According to HSE06 on r2SCAN geometries, an In atom (neighbours O at 2.14, 2.14, 2.15, 2.16, 2.33 and 2.35 Å; nearest metal In at 3.17 Å; 2.94 Å from the defect) at interstitial H (charge 0; as H on metal; nearest metals Zn at 1.8 Å, Ga at 2.7 Å, Zn at 2.9 Å, In at 2.9 Å and In at 3.2 Å) in amorphous indium gallium zinc oxide with an atomic ratio of In:Ga:Zn = 1:1:2 (remark: a learned potential made the glass; the structure isn't a minimum in HSE06; this form is never the stable one in HSE06) has a local s spin magnetization inside the PAW sphere of -0.002 electrons, a p spin population ρ$_p$ inside the atom's PAW sphere of -0.002 electrons and a d-projected spin population within the atomic PAW sphere of -0.001 electrons.

According to HSE06 on r2SCAN geometries, an In atom (neighbours O at 2.12, 2.13, 2.21, 2.25, 2.25 and 2.35 Å; nearest metal Zn at 2.87 Å; 4.93 Å from the defect) at an O vacancy (charge +1; the missing O was bonded to 1 In, 1 Ga and 1 Zn; nearest metals Ga at 1.8 Å, In at 2.3 Å, Zn at 2.6 Å, Ga at 3.4 Å and Zn at 3.5 Å) in amorphous indium gallium zinc oxide with an atomic ratio of In:Ga:Zn = 2:1:1 (remark: a learned potential made the glass; it may ionize in a larger cell; this form is never the stable one in HSE06) has a local s spin magnetization inside the PAW sphere of 0.004 electrons, a p spin population ρ$_p$ inside the atom's PAW sphere of 0.002 electrons and a d-projected spin population within the atomic PAW sphere of 0.001 electrons.

At the LAK on r2SCAN geometries level, an O atom (neighbours Ga at 1.85 Å (which has 3 O), Ga at 1.86 Å (4 O), Zn at 2.01 Å (4 O); 3.22 Å from the defect) at an O vacancy holding one H (charge 0; as H on metal; the missing O was bonded to 1 Ga and 2 Zn; nearest metals Ga at 1.8 Å, Zn at 1.9 Å, Zn at 2.1 Å, Zn at 3.2 Å and Zn at 3.2 Å) in amorphous indium gallium zinc oxide with an atomic ratio of In:Ga:Zn = 1:1:4 (remark: a learned potential made the glass; this form is never the stable one in HSE06) shows a local s spin magnetization inside the PAW sphere of 0.005 electrons and a p spin population ρ$_p$ inside the atom's PAW sphere of 0.074 electrons.

According to DFT (r2SCAN), an O atom (neighbours Ga at 1.84 Å (which has 4 O), In at 2.12 Å (5 O), In at 2.20 Å (5 O); 2.53 Å from the defect) at an O vacancy (charge +1; the missing O was bonded to 2 In and 1 Ga; nearest metals In at 1.9 Å, In at 2.0 Å, Ga at 2.3 Å, Ga at 3.6 Å and Ga at 3.6 Å) in amorphous In-Ga oxide (In:Ga = 1:1) (remark: a learned potential made the glass; this form is never the stable one in HSE06) has a local s spin magnetization inside the PAW sphere of 0.006 electrons and a p spin population ρ$_p$ inside the atom's PAW sphere of 0.040 electrons.